Simulation summary

Crystal	Symmetry	System	Method	Remark	Electron affinity (EA) [eV]	expt.
GeS2	P42/nmc	2D form, 3 layers	HSE06@PBE	-	4.0	-
In3GaTe2Se2	C2	(100) surface, 12.2 Å film	DFT-r2SCAN	doubtful: the cells may differ in a second way, such as a distortion that only some of them made, so their differences needn't come from the stated change	4.5	-
InGaS2	P-3m1	sheet, 3 layers	r2SCAN+D3(BJ)	doubtful	4.1	-
AlAs(110) surface	-	12.2 Å film	DFT-PBE	-	4.3	AlAs (F-43m): electron affinity 3.5 eV (300 K)
Ge2Sb2Te5(010) surface	Cm	12.0 Å film	r2SCAN+rVV10	-	4.1	-
Ga2CS	R3m	(11-20) surface, 5.3 Å film	HSE06@PBE	-	4.2	-
ZrO2(100) surface	P42/nmc	14.3 Å film	DFT-PBEsol	-	2.3	ZrO2 (phase not stated): electron affinity 2.4 eV
stishovite (SiO2)	P42/mnm	(100) surface, 4.2 Å film	PBE0@PBE	-	3.4	SiO2 (amorphous): electron affinity 0.9 eV (300 K, approximate)
ordered Sc0.4In0.4Al0.2N(010) surface	Imm2	6.8 Å film	optB88-vdW	-	3.5	-
ordered MoS1.5Se0.5	P21/m	2D form, 1 layer	DFT (LDA)	doubtful	4.1	-
LaYGeI2	R3m	2D form, 2 layers	DFT (LDA)	doubtful	4.7	-
rutile TiO2(100) surface	-	7.0 Å film	DFT (LDA)	-	6.1	TiO2 (rutile, P42/mnm): electron affinity 3.9 eV (approximate)
zinc-blende AlN(110) surface	-	7.7 Å film	DFT-PBEsol	-	3.2	AlN (wurtzite, P63mc): electron affinity 1.9 eV (298 K)
Al2NP(11-20) surface	P3m1	5.2 Å film	HSEsol	-	3.7	-
YIn2GaN4(010) surface	Cm	3.6 Å film	DFT-PBE	-	2.8	-
HfTiGe2Te8	Cm	sheet, 1 layer	optB88-vdW	-	4.3	-
PbSnO2	P4mm	sheet, 3 layers	DFT-PBEsol	doubtful	5.3	-
Mg5CdO6(100) surface	C2/m	13.9 Å film	PBE+D3	-	3.5	-
ordered Mg0.5Zn0.5H2O2	-	2D form	DFT-PBE	-	1.4	-
Sb2S3	C2/m	sheet, 2 layers	HSE06@PBE	-	4.6	-
HfZrSe4	P21/m	sheet, 2 layers	DFT (LDA)	-	5.4	-
WSeTe	P-3m1	sheet, 1 layer	r2SCAN+D3(BJ)	doubtful	4.0	-
ordered GeSb2Se1.5Te2.5	-	2D form	SCAN	doubtful	5.2	-
YInB2N4(010) surface	Cm	5.8 Å film	DFT-PBE	-	3.5	-